DFT results

* V_O near the a-La2O3/a-SiO2 interface, distance from interface 1 into the amorphous SiO2: 1.6 Å: DFT-HSE06 (remark: one site in one model; a metastable level; a nearby site is lower; a lower state of another sort isn't counted; this method missed its lab check) trap energy ET − EV for the +1/0 transition, with respect to the a-La2O3 valence band 0.70 eV